Crystal  Symmetry  Theory  Vibrational free energy (50 K) [meV/atom]  Vibrational free energy (100 K) [meV/atom]  Vibrational free energy (200 K) [meV/atom]  Vibrational free energy (298 K) [meV/atom]  Vibrational free energy (600 K) [meV/atom]  Vibrational free energy (1000 K) [meV/atom]
orthorhombic PdF<sub>4</sub>  No. 43  r²SCAN  60  57  46  27  -70  -254
hexagonal CsMgI<sub>3</sub>  No. 194  r²SCAN+rVV10  14  3  -34  -83  -277  -594